Computed values

Q: What does r2SCAN+rVV10 give for an AgAlS2(110)/PtS(112) junction?
A: The ideal work of separation is 1.38 J m⁻², the minimum atom–atom distance between film and substrate is 2.30 angstrom and the interface dipole is 0.05 eV.

Task: estimate the r2SCAN+rVV10 with HSE06 band edges result for an As2Te3(100)/SrTiO3(100) stack.
Answer: hole barrier from As2Te3 into SrTiO3 1.85 eV and electron barrier from SrTiO3 into As2Te3 -0.82 eV

Q: What does HSE06 give for P-4m2 InGaSb2(001) [zincblende (100)] on F-43m InAs(100), fit 3 (remark: not checked against measurements)?
A: The hole barrier from InGaSb2 into InAs is 0.69 eV and the electron barrier from InAs into InGaSb2 is 0.51 eV.

Task: estimate the r2SCAN with HSE06 band edges result for the LaSe/SiGe(100) interface (remark: this method failed its lab check).
Answer: n-type Schottky barrier height 1.00 eV and p-type Schottky barrier height 0.03 eV

Task: estimate the HSE06 with spin–orbit coupling result for an In0.3125Al0.125Ga0.5625As0.25P0.75/GaAsP (P fraction 0.0625) heterostructure, pseudomorphic on GaAs(001).
Answer: electron barrier from In0.3125Al0.125Ga0.5625As0.25P0.75 into GaAs0.9375P0.0625 -0.212 eV, hole barrier from In0.3125Al0.125Ga0.5625As0.25P0.75 into GaAs0.9375P0.0625 -0.359 eV, computed energy gap of In0.3125Al0.125Ga0.5625As0.25P0.75 1.925 eV and computed energy gap of GaAs0.9375P0.0625 1.354 eV

Q: What does r2SCAN+rVV10 give for a tetragonal HfO2(001) (distorted by relaxation)/WSi2(001) junction (remark: an idealized interface; this method failed its lab check)?
A: The inverse interfacial capacitance density in the static limit is 0.7 m²/F and the interface contribution to EOT (relaxed ions) is 0.2 angstrom.

Task: estimate the dielectric-dependent PBE0 result for 4H-SiC covered by Pr0.9Ti0.1O0.94N0.4 (remark: a learned potential made the glass; 4f levels left out).
Answer: computed band gap of the dielectric 3.257 eV

Task: estimate the r²SCAN result for the LaPd3/AlP(110) interface.
Answer: interfacial energy σ 0.46 J m⁻²

Task: estimate the r2SCAN+rVV10 result for Ibam V6Si5(010) on Fm-3m NaCl(100) (remark: this method failed a lab check: work of separation).
Answer: ideal work of separation 0.54 J m⁻²

Task: estimate the r2SCAN with hybrid band edges result for Ge covered by P2Si2O9 (remark: a learned potential made the glass; this method failed its lab check).
Answer: electron barrier height 4.149 eV and hole barrier height 4.437 eV

Task: estimate the r2SCAN with HSE06 band edges result for the NbN/Ga2AsSb(001) interface (remark: this method failed a lab check: a barrier's change between two contacts on one III–V crystal; this method failed a lab check: a barrier's change between two nitrides or other such compounds on Si or Ge).
Answer: n-type Schottky barrier height 0.51 eV and p-type Schottky barrier height -0.10 eV

Task: estimate the r2SCAN+rVV10 with HSE06 band edges result for Pt(100)/PdS2(001) (remark: this method failed a lab check: a barrier's change between two metals on one substrate).
Answer: n-type Schottky barrier height 0.33 eV and p-type Schottky barrier height 0.58 eV

Q: What does r2SCAN with HSE06 band edges give for Mg3Be on amorphous SiO2 (remark: a learned potential made the glass; doubtful)?
A: The p-type Schottky barrier height is 5.892 eV.

Q: What does r2SCAN+rVV10 give for a SiO2(001) [P41212]/CdCN2(01-12) junction?
A: The ideal work of separation is 1.66 J m⁻², the minimum atom–atom distance between film and substrate is 1.74 angstrom and the interface dipole is 3.43 eV.

Task: estimate the r²SCAN result for the NbGe2/InAlAs2(110) interface.
Answer: interfacial energy σ 1.05 J m⁻²

Task: estimate the r2SCAN+rVV10 with HSE06 band edges result for LuRh2(110)/Cs2TeCl6(110) (remark: this method failed a lab check: a barrier's change between two metals on one substrate).
Answer: n-type Schottky barrier height 0.45 eV and p-type Schottky barrier height 2.74 eV

Task: estimate the r2SCAN+rVV10 with HSE06 band edges result for Cs(100)/PrOI(001) (remark: this method failed a lab check: a barrier's change between two metals on one substrate; 4f levels left out).
Answer: n-type Schottky barrier height 0.29 eV and p-type Schottky barrier height 4.03 eV

Task: estimate the r2SCAN+rVV10 with HSE06 band edges result for MoP(0001)/BaNiO3(10-10) (remark: this method failed a lab check: a barrier's change between two metals on one substrate).
Answer: n-type Schottky barrier height 0.43 eV and p-type Schottky barrier height 2.77 eV

Q: What does r2SCAN+rVV10 give for an InP(110)/CuAlSe2(101) junction?
A: The ideal work of separation is 0.87 J m⁻², the minimum atom–atom distance between film and substrate is 2.17 angstrom and the interface dipole is -0.11 eV.

Q: What does r2SCAN with HSE06 band edges give for the CuZn/diamond(111) interface (remark: this method failed its lab check)?
A: The n-type Schottky barrier height is 4.76 eV and the p-type Schottky barrier height is 0.53 eV.

Q: What does HSE06 with spin–orbit coupling give for an InAsP (P fraction 0.8125)/GaAsSb (Sb fraction 0.375) heterostructure, pseudomorphic on InP(001)?
A: The electron barrier from InAs0.1875P0.8125 into GaAs0.625Sb0.375 is 0.132 eV, the hole barrier from InAs0.1875P0.8125 into GaAs0.625Sb0.375 is -0.662 eV, the computed energy gap of InAs0.1875P0.8125 is 1.166 eV and the computed energy gap of GaAs0.625Sb0.375 is 0.637 eV.

Q: What does r²SCAN give for As in W at 550 K?
A: The free energy change per solute atom on segregation from the bulk to grain boundaries is -1.904 eV, the most negative segregation energy is -2.464 eV and the volume change per solute atom is -1.193 Å³.

Task: estimate the r2SCAN+rVV10 result for Pt-terminated PtCoO2(0001) with a Fe(110) overlayer.
Answer: ideal work of separation 6.00 J m⁻², work of adhesion (limited to the metal's work of cohesion) 5.68 J m⁻², contact angle 0 deg and interfacial spacing d 2.12 angstrom

Q: What does r²SCAN give for the VPt2/ZnO(10-10) interface?
A: The interfacial energy σ is 1.35 J m⁻².

Task: estimate the a dielectric-dependent hybrid with spin–orbit coupling result for a La0.5Bi0.5ScO3/SrZrO3 heterostructure, pseudomorphic on Sr0.5Pb0.5Zr0.5Sn0.5O3(001) (remark: this method failed a lab check: barrier for electrons).
Answer: electron barrier from La0.5Bi0.5ScO3 into SrZrO3 1.006 eV

Q: What does dielectric-dependent PBE0 give for GaN covered by Ti0.6B0.4O1.31N0.33 (remark: a learned potential made the glass)?
A: The computed band gap of the dielectric is 4.324 eV.

Q: What does r2SCAN with hybrid band edges give for 4H-SiC covered by La0.6Al0.4O0.91N0.39 (remark: a learned potential made the glass)?
A: The hole barrier height is 0.475 eV.

Q: What does r2SCAN+rVV10 with HSE06 band edges give for a CaTiO3(100)/NiSi3P4(102) stack?
A: The hole barrier from CaTiO3 into NiSi3P4 is -3.64 eV and the electron barrier from NiSi3P4 into CaTiO3 is -0.63 eV.

Q: What does r2SCAN+rVV10 give for a ZrH2(101)/Cu3AsS4(110) junction (remark: this method failed a lab check: work of separation)?
A: The ideal work of separation is 1.67 J m⁻².

Q: What does r2SCAN+rVV10 with HSE06 band edges give for Cs(100)/GaTe(20-1) (remark: this method failed a lab check: a barrier's change between two metals on one substrate)?
A: The n-type Schottky barrier height is 0.55 eV and the p-type Schottky barrier height is 1.10 eV.

Q: What does r2SCAN+rVV10 with HSE06 band edges give for TiN(001) on Sr-ended SrHfO3(101) (orthorhombic perovskite structure)?
A: The n-type Schottky barrier height is 0.99 eV.

Q: What does r2SCAN+rVV10 give for P6/mmm NbAu2(11-20) on P21/c Ba3As14(010) (remark: this method failed a lab check: work of separation)?
A: The ideal work of separation is 2.10 J m⁻².